Crystal & Symmetry & Theory & Shortest bond length from Zr to its first coordination sphere [Å] & Maximum distance from Zr to its first-shell neighbors [Å] \\
\hline
Zr5Mo & C2/m & r2SCAN meta-GGA & 2.789 & 3.683 \\